DFT results

formula	symmetry	system	theory	remark	specific surface energy [J/m^2]
In2GaP2As	Imm2	(010) surface, 6.1 Å film	PBE	doubtful: it includes the strain energy of another functional's geometry	0.65